First-principles data

1. Ag<sub>3</sub>Zn [R-3m, #166]: PBEsol lowest optical phonon at the zone centre (negative if imaginary) 53.35 cm⁻¹
2. Ga<sub>6</sub>SeS<sub>5</sub> [Cm, #8]: PBE+D3 (remark: doubtful: it includes the strain energy of another functional's geometry) formation energy -0.79 eV per atom